Simulation summary

ωB97X-D3(BJ) gives gaseous Rh(SiH3)(CO)4⁻ (doublet, anion of: tetracarbonyl(silyl)rhodium) a largest C-Rh-Si angle of 177 degrees.